First-principles data

[r²SCAN+rVV10] bare amorphous InGaZnO₄ substrate, surface O atom (bonded to Ga, Zn and In, and to Zn of the adsorbate; 1.9 Å below the adsorbate-free surface's top heavy atom) beside intact adsorbed ZnCl2, adsorbate coverage of 0.86 per nm² (remark: one small patch, and a learned potential made the glass): d_O-Ga = 1.89 angstrom, d_O-Zn = 2.01 angstrom, d_O-In = 2.25 angstrom, O–Zn bond length to the adsorbate = 2.07 angstrom